DFT results

Calculations on a substitutional Gd impurity at the Al site in Al1 As4 In3 (space group #215) (chemically ordered alloy) with r²SCAN+rVV10 yield a Bader charge of the Gd atom in charge state 0 of 1.69 e.